DFT results

Task: estimate the HSE06 on r2SCAN geometries result for a Zn atom (bonded to 5 O; to 4 O without the defect; 2.65 Å from the defect) at interstitial H (charge -1; as a hydroxyl; nearest metals Ga at 2.6 Å, Zn at 2.6 Å, Zn at 2.7 Å, In at 3.0 Å and Ga at 3.2 Å) in non-crystalline InGaZnO₄ (remark: such values missed their lab check; a learned potential made the glass; it may ionize in a larger cell; metals trap two of the electrons, and in HSE06 such forms are almost never as stable as charge +1; includes a lasting rearrangement of the glass).
Answer: ⁶⁷Zn C_Q 29.1 MHz

Task: estimate the HSE06 result for interstitial F next to interstitial O in diamond cubic Si (Fd-3m) (charge 0, spin 1/2, about Cs symmetry, nucleus: Si with 4 Si at 2.35 to 2.37 Å, 3.16 Å from the atom with the most spin, mean of 2 alike) (remark: this charge is never the stable one).
Answer: N↑ − N↓ in the atom's Voronoi cell 0.029 electrons, s contribution to the site's PAW-sphere spin magnetisation 0.004 electrons, spin-up minus spin-down p occupation in the atom's PAW sphere -0.004 electrons and d-orbital spin population in the atom's PAW sphere 0.005 electrons